Crystal & Symmetry & Case & Method & Remark & Result \\
\hline
Ti₃Zn & Pm-3n & - & PBEsol+DMFT & - & max. long-lived d moment (PM state) 0.213 μB; max. d-shell μ_inst 1.702 μB; quasiparticle mass renormalization 1.249 \\
NiSn & Cmcm & - & PBEsol+DMFT & - & max. long-lived d moment (PM state) 0.044 μB; max. d-shell μ_inst 0.957 μB; quasiparticle mass renormalization 1.223 \\
Ta₂NbAsP₂ & Amm2 & - & PBEsol+DMFT & - & max. long-lived d moment (PM state) 0.057 μB; max. d-shell μ_inst 1.716 μB; quasiparticle mass renormalization 1.033 \\
Ti2MoGe2Si4 & C222 & - & PBEsol+DMFT & - & max. long-lived d moment (PM state) 0.087 μB; max. d-shell μ_inst 1.719 μB; quasiparticle mass renormalization 1.095 \\
Hf₂TiSe₃Te₃ & P3m1 & - & PBEsol+DMFT & - & max. long-lived d moment (PM state) 0.090 μB; max. d-shell μ_inst 1.527 μB; quasiparticle mass renormalization 1.093 \\
MnCuZn₆ & P4/mmm & -2% (001) biaxial strain & PBEsol+DMFT & - & max. long-lived d moment (PM state) 2.795 μB; max. d-shell μ_inst 3.051 μB \\
VCu₅ & Cmmm & - & PBEsol+DMFT & not the ground state & max. long-lived d moment (PM state) 2.499 μB; max. d-shell μ_inst 2.930 μB \\
MoN & P6₃/mmc & at p = 4.5 GPa & PBEsol+DMFT & - & max. long-lived d moment (PM state) 0.090 μB; max. d-shell μ_inst 1.666 μB; quasiparticle mass renormalization 1.108 \\
CoAg₅ & Cmmm & at the lattice parameters of PtAg₅ & PBEsol+DMFT & - & max. long-lived d moment (PM state) 1.885 μB; max. d-shell μ_inst 1.959 μB \\
WRuAl₂ & Amm2 & - & PBEsol+DMFT & - & max. long-lived d moment (PM state) 0.114 μB; max. d-shell μ_inst 1.506 μB; quasiparticle mass renormalization 1.076 \\
CaNi2Si2N & I4/mmm & - & PBEsol+DMFT & - & max. long-lived d moment (PM state) 0.047 μB; max. d-shell μ_inst 0.969 μB; quasiparticle mass renormalization 1.119 \\
ZrPdCuSn & F-43m & - & PBEsol+DMFT & - & max. long-lived d moment (PM state) 0.011 μB; max. d-shell μ_inst 0.738 μB; quasiparticle mass renormalization 1.005 \\
TaCo₂Al₃ & P4/mmm & - & PBEsol+DMFT & - & max. long-lived d moment (PM state) 0.197 μB; max. d-shell μ_inst 1.318 μB; quasiparticle mass renormalization 1.351 \\
NaMoCl₆ & R-3 & - & PBEsol+DMFT & - & max. long-lived d moment (PM state) 0.891 μB; max. d-shell μ_inst 1.810 μB; quasiparticle mass renormalization 1.784 \\
WRu₂Si & P4/mmm & - & PBEsol+DMFT & - & max. long-lived d moment (PM state) 0.070 μB; max. d-shell μ_inst 1.453 μB; quasiparticle mass renormalization 1.074 \\
NbS2 & P42/mnm & at 2.5 GPa & PBEsol+DMFT & - & max. long-lived d moment (PM state) 0.139 μB; max. d-shell μ_inst 1.674 μB; quasiparticle mass renormalization 1.121 \\
FeAsS₄ & C2/m & - & PBEsol+DMFT & not the ground state & max. long-lived d moment (PM state) 1.034 μB; max. d-shell μ_inst 1.786 μB; quasiparticle mass renormalization 2.970 \\
Ir₄Co & R-3m & - & PBEsol+DMFT & - & max. long-lived d moment (PM state) 0.811 μB; max. d-shell μ_inst 1.670 μB; quasiparticle mass renormalization 1.518 \\
Lu₂CoNi₃ & R-3m & - & PBEsol+DMFT & - & max. long-lived d moment (PM state) 0.476 μB; max. d-shell μ_inst 1.492 μB; quasiparticle mass renormalization 1.566 \\
Ti₂Hf₃CN₄ & P-6m2 & - & PBEsol+DMFT & - & max. long-lived d moment (PM state) 0.099 μB; max. d-shell μ_inst 1.417 μB; quasiparticle mass renormalization 1.043 \\
CoIn₂Cu & P4/mmm & - & PBEsol+DMFT & not the ground state & max. long-lived d moment (PM state) 0.488 μB; max. d-shell μ_inst 1.414 μB; quasiparticle mass renormalization 1.842 \\
Ti3Zr & P-6m2 & - & PBEsol+DMFT & - & max. long-lived d moment (PM state) 0.142 μB; max. d-shell μ_inst 1.668 μB; quasiparticle mass renormalization 1.157 \\
Ru₂GeSn & P4/mmm & - & PBEsol+DMFT & - & max. long-lived d moment (PM state) 0.020 μB; max. d-shell μ_inst 1.440 μB; quasiparticle mass renormalization 1.119 \\
L10 FePt & P4/mmm & +3% axial strain in the [100] direction & PBEsol+DMFT & - & max. long-lived d moment (PM state) 2.722 μB; max. d-shell μ_inst 2.907 μB \\
Co₇Ge & Fm-3m & - & PBEsol+DMFT & - & max. long-lived d moment (PM state) 0.838 μB; max. d-shell μ_inst 1.656 μB; quasiparticle mass renormalization 2.126 \\
FeNiAs & P-62m & - & PBEsol+DMFT & not the ground state & max. long-lived d moment (PM state) 1.769 μB; max. d-shell μ_inst 2.331 μB; quasiparticle mass renormalization 3.919 \\
Ni₅SiAs & P4/mmm & - & PBEsol+DMFT & - & max. long-lived d moment (PM state) 0.058 μB; max. d-shell μ_inst 0.997 μB; quasiparticle mass renormalization 1.331 \\
Ca₂PdCuN₂ & Pmmm & - & PBEsol+DMFT & - & max. long-lived d moment (PM state) 0.067 μB; max. d-shell μ_inst 0.723 μB; quasiparticle mass renormalization 1.017 \\
CdI2-type NiO₂ & - & - & PBEsol+DMFT & - & max. long-lived d moment (PM state) 0.041 μB; max. d-shell μ_inst 1.191 μB \\
CuPdAs & P4/nmm & at the lattice parameters of RhPdAs & PBEsol+DMFT & - & max. long-lived d moment (PM state) 0.021 μB; max. d-shell μ_inst 0.746 μB; quasiparticle mass renormalization 1.025 \\
Mn₂CoSn & F-43m & uniaxial [111] strain of +2.4%, laterally clamped & PBEsol+DMFT & - & max. long-lived d moment (PM state) 3.615 μB; max. d-shell μ_inst 3.754 μB \\
TaW₂Ti & Imm2 & - & PBEsol+DMFT & - & max. long-lived d moment (PM state) 0.122 μB; max. d-shell μ_inst 1.590 μB; quasiparticle mass renormalization 1.045 \\